Computed values

fluorinated m-HfO2(-111) slab with 18.3 F atoms per nm² of surface, C atom (bonded to N and 3 C; one of 2 alike) of intact adsorbed SiH2(NHtBu)2, adsorbed at an areal density of 0.76/nm² by r²SCAN ΔSCF on r²SCAN+rVV10 geometries (remark: its lab check passed, but had no case like this; the surface is metastable, as it has a lower form; a bond of the surface opens) → BE(C 1s) relative to E_vac of the surface prior to adsorption (single-line experimental calibration) 291.42 eV